DFT results

| crystal | space group | functional | remark | mixing energy relative to SnTe and GeTe in the Pnma structure [meV atom⁻¹] |
|---|---|---|---|---|
| ordered Sn0.875Ge0.125Te | #8 | DFT (LDA) | doubtful: it includes the strain energy of another functional's geometry | 11.51 |